Within vdW-DF2, Mg3BN3 (space group P4/mmm) (remark: without LO-TO splitting) is found to have a top zone-centre optical mode of 1686 cm-1.
SrPdCl6 (space group R-3, No. 148) was studied in SevenNet-l3i5 (machine-learned potential), where its lowest q = 0 optical phonon frequency ν_opt (minus sign if imaginary) equals 59.92 cm-1.
Within TM, S (space group C2/c, No. 15) (applied [010]–[001] shear of +4.5%) is found to have a calculated bandgap energy of 2.0 eV. Measurements on unstrained S (Fddd) find a band gap of 2.5 eV.
LaYIr2Zn (space group Pmmn, No. 59) was studied in DFT-r2SCAN, where its density of states within about 0.4 eV of the Fermi energy equals 0.526 states/eV per atom.
V2CrMo (space group P4/mmm, No. 123) (in the unit cell of V2CrMn) was studied in DFT-PBEsol, where its total magnetic moment per atom equals 0.0 μ_B/atom.
Within DFT-r2SCAN, VNbTaO6 (space group P42nm, No. 102) (magnetic moments reversed on every other (001) plane) is found to have an atomic volume of 12 Å3/atom.
Within WC, SnC2N4 (space group Pn-3m, No. 224) is found to have a formation energy per atom of 0.5 eV per atom.
ZrTiO4 (space group P21, No. 4) (applied [010]–[001] shear of +1.12%) was studied in PET-OMAD-S (machine-learned potential), where its strain energy per atom equals 0.303 meV/atom and its shear stress equals 0.889 GPa.
Within DFT-PBEsol, MnAgTl2Te4 (space group I-42m) is found to have a D_calc of 6.582 g cm⁻³, a ⟨dNN⟩ of 2.714 Å, an a-axis lattice constant of 6.598 Å, a c lattice constant of 12.54 Å and an average Tl-site bond length (4 nearest neighbors) of 2.953 Å.
Within rVV10, CSe2 (space group Pa-3) (at 2 GPa) is found to have an average electron effective mass of 1.41 m_0.
Within rVV10, Na2OsCl6 (space group R-3, No. 148) (under biaxial strain of -0.5% in the (0001) plane) is found to have a total magnetic moment per atom of 0.2 μ_B/atom.
Within DFT-PBEsol, InS (space group Pnnm, No. 58) (uniaxial strain ε = +0.5% along [001]) (remark: doubtful: it relaxed to a cell whose proportions differ from the given one's by over 8%) is found to have a reciprocal of the direction-averaged inverse hole effective mass of 0.310 m_0, a strain energy per atom of 0.090 meV/atom and a uniaxial normal stress (compression negative) of 0.307 GPa.